Simulation summary

[r2SCAN meta-GGA] Cs2PdCl2F4 in I4/mmm, #139: occupation n_2p per F atom = 5.6, occupied F 2p band centre relative to the VBM = -2.57 eV
[r2SCAN meta-GGA] HfTa3Mn8 in P3m1, #156: occupation n_5d per Hf atom = 3.3, EF-referenced center of mass of the occupied Hf 5d partial DOS = -2.22 eV, occupation n_5d per Ta atom = 4.1, EF-referenced center of mass of the occupied Ta 5d partial DOS = -2.15 eV, occupation n_3d per Mn atom = 5.7, EF-referenced center of mass of the occupied Mn 3d partial DOS = -2.70 eV
[r2SCAN meta-GGA] Am2O2Se in P-3m1, #164: occupation n_4p per Se atom = 4.4, EF-referenced center of mass of the occupied Se 4p partial DOS = -2.67 eV
[r2SCAN meta-GGA] V4GeSiC2 in P-6m2: occupation n_3p per Si atom = 2.8, EF-referenced center of mass of the occupied Si 3p partial DOS = -3.96 eV, occupation n_2p per C atom = 3.3, EF-referenced center of mass of the occupied C 2p partial DOS = -4.72 eV
[r2SCAN meta-GGA] Sc6Mn2Ga in Immm, #71: occupation n_4p per Ga atom = 3.0, EF-referenced center of mass of the occupied Ga 4p partial DOS = -1.96 eV
[r2SCAN meta-GGA] BiSc4TeSe2 in P2/m, #10: occupation n_5s per Te atom = 1.7, EF-referenced center of mass of the occupied Te 5s partial DOS = -12.59 eV, occupation n_5p per Te atom = 4.7, EF-referenced center of mass of the occupied Te 5p partial DOS = -4.17 eV, occupation n_4p per Se atom = 4.7, EF-referenced center of mass of the occupied Se 4p partial DOS = -5.32 eV
[r2SCAN meta-GGA] Pd7Pt2In3 in Fmmm, #69: occupation n_5p per In atom = 1.9, EF-referenced center of mass of the occupied In 5p partial DOS = -3.79 eV
[r2SCAN meta-GGA] NbAl in P2_1/m, #11: occupation n_4d per Nb atom = 4.4, EF-referenced center of mass of the occupied Nb 4d partial DOS = -2.00 eV, occupation n_3p per Al atom = 2.1, EF-referenced center of mass of the occupied Al 3p partial DOS = -3.26 eV
[r2SCAN+U] BaNpO2(PO4)·H2O in P2_1/c, #14: occupation n_1s per H atom = 0.3, occupied H 1s band centre relative to the VBM = -7.75 eV, occupation n_3p per P atom = 1.1, occupied P 3p band centre relative to the VBM = -5.79 eV, occupation n_2p per O atom = 4.9, occupied O 2p band centre relative to the VBM = -3.45 eV
[r2SCAN meta-GGA] La3NiAu in C2/m: occupation n_5d per La atom = 2.3, EF-referenced center of mass of the occupied La 5d partial DOS = -1.58 eV, occupation n_4f per La atom = 0.2, EF-referenced center of mass of the occupied La 4f partial DOS = -1.49 eV, occupation n_3d per Ni atom = 8.8, EF-referenced center of mass of the occupied Ni 3d partial DOS = -2.05 eV
[r2SCAN meta-GGA] BaAu2GaSi in P4/nmm: occupation n_4p per Ga atom = 2.4, EF-referenced center of mass of the occupied Ga 4p partial DOS = -2.93 eV, occupation n_3p per Si atom = 3.3, EF-referenced center of mass of the occupied Si 3p partial DOS = -3.07 eV
[r2SCAN meta-GGA] RhPdSi2 in Pmc2_1, #26: occupation n_4d per Rh atom = 8.4, EF-referenced center of mass of the occupied Rh 4d partial DOS = -3.51 eV, occupation n_4d per Pd atom = 9.2, EF-referenced center of mass of the occupied Pd 4d partial DOS = -4.37 eV, occupation n_3p per Si atom = 2.7, EF-referenced center of mass of the occupied Si 3p partial DOS = -4.33 eV
[r2SCAN meta-GGA] MnFe3 in P-6m2, #187: occupation n_3d per Mn atom = 5.7, EF-referenced center of mass of the occupied Mn 3d partial DOS = -2.44 eV, occupation n_3d per Fe atom = 6.7, EF-referenced center of mass of the occupied Fe 3d partial DOS = -2.78 eV
[r2SCAN meta-GGA] BaAg2In10 in Fmmm, #69: occupation n_5p per In atom = 2.0, EF-referenced center of mass of the occupied In 5p partial DOS = -3.27 eV
[r2SCAN+rVV10] TlSrPO4 in P2_1/m, #11: occupation n_6s per Tl atom = 1.9, occupied Tl 6s band centre relative to the VBM = -2.32 eV, occupation n_6p per Tl atom = 0.5, occupied Tl 6p band centre relative to the VBM = -2.28 eV, occupation n_3p per P atom = 1.0, occupied P 3p band centre relative to the VBM = -4.40 eV
[r2SCAN meta-GGA] Pd2HfSb in P4/mmm, #123: occupation n_5p per Sb atom = 3.4, EF-referenced center of mass of the occupied Sb 5p partial DOS = -3.88 eV
[r2SCAN meta-GGA] RbBa2P5O15 in Pc: occupation n_2p per O atom = 5.1, occupied O 2p band centre relative to the VBM = -2.63 eV
[r2SCAN+rVV10] C28H28N2Ni2O14 in P-1, #2: occupation n_2p per C atom = 2.6, occupied C 2p band centre relative to the VBM = -5.29 eV, occupation n_2p per O atom = 4.8, occupied O 2p band centre relative to the VBM = -4.11 eV
[r2SCAN meta-GGA] Sc4Mo2Ge3C3 in C2/c, #15: occupation n_4p per Ge atom = 2.9, EF-referenced center of mass of the occupied Ge 4p partial DOS = -3.13 eV, occupation n_2p per C atom = 3.3, EF-referenced center of mass of the occupied C 2p partial DOS = -3.57 eV
[r2SCAN meta-GGA] YPd4Ge in Pmma: occupation n_4d per Y atom = 1.8, EF-referenced center of mass of the occupied Y 4d partial DOS = -2.65 eV, occupation n_4d per Pd atom = 9.3, EF-referenced center of mass of the occupied Pd 4d partial DOS = -3.20 eV, occupation n_4s per Ge atom = 1.4, EF-referenced center of mass of the occupied Ge 4s partial DOS = -9.33 eV
[r2SCAN meta-GGA] ordered Zr0.5Ti0.5Sb0.5As0.5 in P6_3mc, #186: occupation n_4d per Zr atom = 3.2, EF-referenced center of mass of the occupied Zr 4d partial DOS = -2.67 eV, occupation n_3d per Ti atom = 3.0, EF-referenced center of mass of the occupied Ti 3d partial DOS = -2.17 eV, occupation n_5s per Sb atom = 1.6, EF-referenced center of mass of the occupied Sb 5s partial DOS = -9.77 eV
[r2SCAN meta-GGA] La4Cu2Sn5 in C2/m, #12: occupation n_5d per La atom = 2.2, EF-referenced center of mass of the occupied La 5d partial DOS = -2.24 eV, occupation n_4f per La atom = 0.1, EF-referenced center of mass of the occupied La 4f partial DOS = -1.57 eV, occupation n_3d per Cu atom = 9.7, EF-referenced center of mass of the occupied Cu 3d partial DOS = -3.37 eV
[r2SCAN meta-GGA] SrPd4Au2 in I4/mmm, #139: occupation n_4d per Pd atom = 9.5, EF-referenced center of mass of the occupied Pd 4d partial DOS = -2.03 eV, occupation n_5d per Au atom = 9.7, EF-referenced center of mass of the occupied Au 5d partial DOS = -4.18 eV
[r2SCAN meta-GGA] CaMn4P12 in Im-3, #204: occupation n_3d per Mn atom = 5.9, EF-referenced center of mass of the occupied Mn 3d partial DOS = -2.51 eV, occupation n_3p per P atom = 3.5, EF-referenced center of mass of the occupied P 3p partial DOS = -4.37 eV